At the r²SCAN+rVV10 level, a cell of 16 MgO formula units in the NaCl structure with 2 Be substituting for Mg (one special quasirandom structure, (001) film biaxially strained by +2%, space group P1, pseudocubic a ≤ b) (remark: not checked against measurements; includes local shifts around the defects) shows an average polar displacement of Mg along a of 0.032 angstrom, a mean Mg polar displacement along the b axis of 0.020 angstrom, a site-averaged Mg polar displacement δc of 0.022 angstrom and a polarization estimated from nominal ionic charges of 20.4 μC/cm2.